Computed values

Crystal	Space group	Method	Shear modulus [GPa]	Young's modulus [GPa]
Ag3Au2Zn2	R-3m	DFT (r2SCAN)	25	71